Calculated properties

Task: estimate the HSE03 result for the Gd2Au2Sn (100) surface (P4/mbm, no. 127) (3.9 Å thick film).
Answer: workfunction 3.66 eV

Task: estimate the HSE06 result for a neutral Al vacancy (9-fold site) in Ir2Cu3Al3 (P3m1) (32-atom cell).
Answer: electronic density of states near the Fermi level (within about 0.4 eV) 0.270 states/eV per atom

Q: What does r²SCAN give for Al substituting for Si (next to 1 Ir, 7 Nb and 1 Si) in Nb2IrSi2 (C2/m) (1 in 12)?
A: The electronic density of states near the Fermi level (within about 0.4 eV) is 0.444 states/eV per atom.

Task: estimate the r²SCAN result for La(i)⁰ in La2RhBi4 (P-4m2, no. 115) (28-atom supercell, elemental reference states).
Answer: E_form -0.43 eV

Q: What does HSE06 give for the Ni8Sb (101) surface (I4/mmm, no. 139) (12.9 Å thick film)?
A: The electronic density of states near the Fermi level (within about 0.2 eV) is 0.215 states/eV per atom, the near-E_F spin polarization is -0.10 % and the maximum spin magnetic moment on a single atom is 1.080 Bohr magnetons.

Q: What does TASK give for Pb2Sn2S3Te (Amm2, no. 38)?
A: The electron effective mass m* is 0.28 m0.

Q: What does vdW-DF-C09 give for the CdGeN2 (110) surface (I-42d, no. 122) (6.9 Å thick film)?
A: The ionization potential (IP) is 5.38 eV.

Q: What does PBEsol give for La(Ca) (next to 8 Ag) in Ca3Ag2Ga (P4/mmm, no. 123) (16.7% La doping)?
A: The electronic density of states near the Fermi level (within about 0.4 eV) is 0.645 states/eV per atom.